Compound	Method	Remark	Result
amorphous oxide of indium, gallium and zinc, metal atomic ratio 3:1:2	HSE06	a learned potential made the glass	conduction band minimum (CBM) composition, In part 31 %; conduction band minimum (CBM) composition, Ga part 6 %; conduction band minimum (CBM) composition, Zn part 13 %; conduction band minimum (CBM) composition, O part 51 %
a-InGaO_x (In:Ga = 1:1)	HSE06	a learned potential made the glass	conduction band minimum (CBM) composition, In part 30 %; conduction band minimum (CBM) composition, Ga part 17 %; conduction band minimum (CBM) composition, O part 53 %
amorphous oxide of indium, gallium and tin, metal atomic ratio 4:1:1	HSE06	a learned potential made the glass; not checked against measurements	conduction band minimum (CBM) composition, In part 35 %; conduction band minimum (CBM) composition, Ga part 5 %; conduction band minimum (CBM) composition, Sn part 7 %; conduction band minimum (CBM) composition, O part 53 %